Simulation summary

Calculations on triclinic Cd₄Al₃GaAs₄O₄ (space group #1) with DFT-PBEsol (remark: without LO-TO splitting) yield a highest optical phonon frequency at Γ of 661 cm-1.

Calculations on cubic antiperovskite Sr₃SnO (+1.6% uniaxial deformation along [001], cell otherwise fixed) with DFT-PBEsol (remark: without LO-TO splitting) yield a highest optical phonon frequency at Γ of 247 cm-1.

With MACE-MPA-0 (machine-learned potential), we obtain for monoclinic SrInClBr₂ (space group #11) (remark: without LO-TO splitting) a highest optical phonon frequency at Γ of 175 cm-1.

Calculations on trigonal AlSc₄InN₆ (space group #156) with DFT-PBEsol (remark: without LO-TO splitting) yield a highest optical phonon frequency at Γ of 671 cm-1.